DFT results

* orthorhombic CeTe₃ (cerium telluride) in Cmcm, No. 63: r2SCAN+rVV10 binding energy per atom relative to free atoms 4.14 eV atom⁻¹